uncovered W(100) substrate, one impact of a neutral 8 eV He atom, incidence along the surface normal, impact parameter 1.18 Å with respect to first-layer W and 1.37 Å with respect to W at 1.5 Å depth, surface temperature 0 K, depth counted downward from the top host atom by r2SCAN molecular dynamics (remark: one trajectory, not a mean) → kinetic energy of the substrate at t = 23.8 fs 0.21 eV, kinetic energy of the substrate at t = 25.9 fs 0.30 eV, kinetic energy of the substrate at t = 37.1 fs 0.83 eV, kinetic energy of the substrate at t = 45.8 fs 0.84 eV, kinetic energy of the substrate at t = 53.2 fs 0.70 eV, kinetic energy of the substrate at t = 60.3 fs 0.54 eV
uncovered Mo(110) substrate, one impact of a neutral 25 eV Ar atom, incidence: normal, aim offset: 0.1 Å from center of widest top-layer gap, impact parameters: 1.56 Å (Mo, top) and 1.72 Å (Mo, top), slab: 0 K, depth origin: highest host atom (negative = above) by r2SCAN molecular dynamics (remark: one trajectory, not a mean) → kinetic energy of the substrate at t = 489.8 fs 5.98 eV
F-terminated Si(100)-(2×1) (one F per dimer atom), one impact of a neutral 35 eV Ar atom, incident along the normal, aimed at a point 0.1 Å from the highest Si atom, on a line that passes 0.59 Å from F 1.5 Å above the top and 0.10 Å from Si at the top, slab at 0 K, depths below the host's highest atom, negative above it by r2SCAN molecular dynamics (remark: one trajectory, not a mean) → kinetic energy of the substrate at t = 33.1 fs 21.98 eV, kinetic energy of the substrate at t = 45.2 fs 22.77 eV, kinetic energy of the substrate at t = 70.8 fs 13.64 eV, kinetic energy of the substrate at t = 111.2 fs 11.91 eV, kinetic energy of the substrate at t = 186.1 fs 9.28 eV, kinetic energy of the substrate at t = 216.1 fs 10.85 eV
bare Pt(111), one impact of a neutral 6.8 eV Xe atom, incident at 45° from the normal, on a line that passes 1.69 Å from Pt at the top and 0.41 Å from Pt at the top, slab at 0 K, depths below the host's highest atom, negative above it by r2SCAN molecular dynamics (remark: one trajectory, not a mean) → kinetic energy of the substrate at t = 379 fs 0.93 eV
graphite (0001), one impact of a neutral 42 eV Ar atom, incidence: normal, aim offset: 0.1 Å from center of widest top-layer gap, impact parameters: 1.32 Å (C, top) and 1.36 Å (C, top), slab: 0 K, depth origin: highest host atom (negative = above) by r2SCAN molecular dynamics (remark: the total energy wasn't well conserved; one trajectory, not a mean) → kinetic energy of the substrate at t = 57.5 fs 23.25 eV, kinetic energy of the substrate at t = 73.4 fs 16.28 eV, kinetic energy of the substrate at t = 88.4 fs 14.88 eV, kinetic energy of the substrate at t = 101.1 fs 9.40 eV, kinetic energy of the substrate at t = 141.9 fs 21.68 eV, kinetic energy of the substrate at t = 348.2 fs 10.36 eV